Simulation summary

## aluminum–strontium neutral-atom pair in isolation, lowest electronic state found, classical scattering by the repulsive part of the potential, by centre-of-mass energy
scalar-relativistic ωB97M-V results
remark: not checked against measurements
transport cross section at 100 eV: 3.97 Å²
transport cross section at 300 eV: 2.16 Å²
transport cross section at 1000 eV: 1.03 Å²
transport cross section at 3000 eV: 0.474 Å²

## manganese–krypton neutral-atom pair in isolation, lowest electronic state found, classical scattering by the repulsive part of the potential, by centre-of-mass energy
scalar-relativistic MP2 results
remark: not checked against measurements; less sure, as one determinant describes the pair poorly
transport cross section at 100 eV: 3.93 Å²
transport cross section at 300 eV: 2.41 Å²
transport cross section at 1000 eV: 1.28 Å²
transport cross section at 3000 eV: 0.638 Å²

## an isolated pair of neutral Sc and Au atoms, lowest electronic state found, classical scattering by the repulsive part of the potential, by centre-of-mass energy
scalar-relativistic MP2 results
remark: not checked against measurements
transport cross section at 100 eV: 4.34 Å²

## selenium–antimony neutral-atom pair in isolation, lowest electronic state found, classical scattering by the repulsive part of the potential, by centre-of-mass energy
scalar-relativistic CCSD(T) results
remark: not checked against measurements
transport cross section at 100 eV: 4.92 Å²
transport cross section at 300 eV: 3.10 Å²

## carbon–indium neutral-atom pair in isolation, lowest electronic state found, classical scattering by the repulsive part of the potential, by centre-of-mass energy
scalar-relativistic ωB97M-V results
remark: not checked against measurements
transport cross section at 100 eV: 2.68 Å²
transport cross section at 300 eV: 1.54 Å²
transport cross section at 1000 eV: 0.748 Å²
transport cross section at 3000 eV: 0.325 Å²

## zinc–barium neutral-atom pair in isolation, lowest electronic state found, classical scattering by the repulsive part of the potential, by centre-of-mass energy
scalar-relativistic LDA results
remark: not checked against measurements
transport cross section at 100 eV: 4.60 Å²
transport cross section at 300 eV: 2.88 Å²
transport cross section at 1000 eV: 1.62 Å²
transport cross section at 3000 eV: 0.860 Å²

## aluminum–xenon neutral-atom pair in isolation, lowest electronic state found, classical scattering by the repulsive part of the potential, by centre-of-mass energy
scalar-relativistic MP2 results
remark: not checked against measurements
transport cross section at 100 eV: 4.48 Å²
transport cross section at 300 eV: 2.50 Å²

## an isolated pair of neutral Sr and Pd atoms, lowest electronic state found, classical scattering by the repulsive part of the potential, by centre-of-mass energy
scalar-relativistic MP2 results
remark: not checked against measurements; less sure, as one determinant describes the pair poorly
transport cross section at 1000 eV: 1.75 Å²
transport cross section at 3000 eV: 0.914 Å²

## nitrogen–arsenic neutral-atom pair in isolation, lowest electronic state found, classical scattering by the repulsive part of the potential, by centre-of-mass energy
scalar-relativistic LDA results
remark: not checked against measurements
transport cross section at 100 eV: 2.36 Å²
transport cross section at 300 eV: 1.35 Å²
transport cross section at 1000 eV: 0.625 Å²
transport cross section at 3000 eV: 0.274 Å²

## phosphorus–osmium neutral-atom pair in isolation, lowest electronic state found, classical scattering by the repulsive part of the potential, by centre-of-mass energy
scalar-relativistic r²SCAN results
remark: not checked against measurements
transport cross section at 100 eV: 3.92 Å²
transport cross section at 300 eV: 2.48 Å²
transport cross section at 1000 eV: 1.32 Å²
transport cross section at 3000 eV: 0.674 Å²

## an isolated pair of neutral Na and Te atoms, lowest electronic state found, classical scattering by the repulsive part of the potential, by centre-of-mass energy
scalar-relativistic LDA results
remark: not checked against measurements; the basis may hold a barely bound electron too tightly
transport cross section at 3000 eV: 0.512 Å²

## boron–rhenium neutral-atom pair in isolation, lowest electronic state found, classical scattering by the repulsive part of the potential, by centre-of-mass energy
scalar-relativistic PBE0 results
remark: not checked against measurements
transport cross section at 100 eV: 2.52 Å²
transport cross section at 300 eV: 1.48 Å²
transport cross section at 1000 eV: 0.715 Å²
transport cross section at 3000 eV: 0.327 Å²

## arsenic–selenium neutral-atom pair in isolation, lowest electronic state found, classical scattering by the repulsive part of the potential, by centre-of-mass energy
scalar-relativistic ωB97M-V results
remark: not checked against measurements
transport cross section at 100 eV: 4.07 Å²
transport cross section at 300 eV: 2.50 Å²
transport cross section at 1000 eV: 1.39 Å²
transport cross section at 3000 eV: 0.723 Å²

## rubidium–yttrium neutral-atom pair in isolation, lowest electronic state found, classical scattering by the repulsive part of the potential, by centre-of-mass energy
scalar-relativistic ωB97M-V results
remark: not checked against measurements
transport cross section at 100 eV: 5.24 Å²
transport cross section at 300 eV: 3.12 Å²
transport cross section at 1000 eV: 1.59 Å²
transport cross section at 3000 eV: 0.831 Å²

## chromium–krypton neutral-atom pair in isolation, lowest electronic state found, classical scattering by the repulsive part of the potential, by centre-of-mass energy
scalar-relativistic CCSD(T) results
remark: not checked against measurements; less sure, as one determinant describes the pair poorly
transport cross section at 100 eV: 4.06 Å²
transport cross section at 300 eV: 2.45 Å²
transport cross section at 1000 eV: 1.28 Å²

## an isolated pair of neutral Br and Ta atoms, lowest electronic state found, classical scattering by the repulsive part of the potential, by centre-of-mass energy
scalar-relativistic PBE0 results
remark: not checked against measurements
transport cross section at 100 eV: 4.92 Å²
transport cross section at 300 eV: 3.12 Å²
transport cross section at 1000 eV: 1.74 Å²
transport cross section at 3000 eV: 0.975 Å²

## an isolated pair of neutral H and Ge atoms, lowest electronic state found, classical scattering by the repulsive part of the potential, by centre-of-mass energy
scalar-relativistic ωB97M-V results
remark: not checked against measurements
transport cross section at 100 eV: 0.847 Å²
transport cross section at 300 eV: 0.369 Å²
transport cross section at 1000 eV: 0.132 Å²
transport cross section at 3000 eV: 0.0414 Å²

## indium–bismuth neutral-atom pair in isolation, lowest electronic state found, classical scattering by the repulsive part of the potential, by centre-of-mass energy
scalar-relativistic LDA results
remark: not checked against measurements
transport cross section at 100 eV: 5.82 Å²
transport cross section at 300 eV: 3.90 Å²
transport cross section at 1000 eV: 2.28 Å²
transport cross section at 3000 eV: 1.28 Å²

## beryllium–aluminum neutral-atom pair in isolation, lowest electronic state found, classical scattering by the repulsive part of the potential, by centre-of-mass energy
scalar-relativistic CCSD(T) results
remark: not checked against measurements
transport cross section at 100 eV: 1.55 Å²
transport cross section at 300 eV: 0.734 Å²
transport cross section at 1000 eV: 0.267 Å²
transport cross section at 3000 eV: 0.0832 Å²

## niobium–thallium neutral-atom pair in isolation, lowest electronic state found, classical scattering by the repulsive part of the potential, by centre-of-mass energy
scalar-relativistic r²SCAN results
remark: not checked against measurements
transport cross section at 100 eV: 5.64 Å²
transport cross section at 300 eV: 3.59 Å²
transport cross section at 1000 eV: 2.06 Å²
transport cross section at 3000 eV: 1.15 Å²

## oxygen–xenon neutral-atom pair in isolation, lowest electronic state found, classical scattering by the repulsive part of the potential, by centre-of-mass energy
scalar-relativistic LDA results
remark: not checked against measurements
transport cross section at 100 eV: 3.15 Å²
transport cross section at 300 eV: 1.91 Å²
transport cross section at 1000 eV: 0.925 Å²
transport cross section at 3000 eV: 0.423 Å²

## phosphorus–chlorine neutral-atom pair in isolation, lowest electronic state found, classical scattering by the repulsive part of the potential, by centre-of-mass energy
scalar-relativistic Hartree-Fock results
remark: not checked against measurements
transport cross section at 100 eV: 3.29 Å²
transport cross section at 300 eV: 1.79 Å²
transport cross section at 1000 eV: 0.776 Å²
transport cross section at 3000 eV: 0.327 Å²

## sodium–bromine neutral-atom pair in isolation, lowest electronic state found, classical scattering by the repulsive part of the potential, by centre-of-mass energy
scalar-relativistic LDA results
remark: not checked against measurements
transport cross section at 100 eV: 3.05 Å²
transport cross section at 300 eV: 1.77 Å²
transport cross section at 1000 eV: 0.876 Å²
transport cross section at 3000 eV: 0.397 Å²

## yttrium–cesium neutral-atom pair in isolation, lowest electronic state found, classical scattering by the repulsive part of the potential, by centre-of-mass energy
scalar-relativistic LDA results
remark: not checked against measurements
transport cross section at 100 eV: 5.98 Å²
transport cross section at 300 eV: 3.62 Å²
transport cross section at 1000 eV: 1.91 Å²
transport cross section at 3000 eV: 1.02 Å²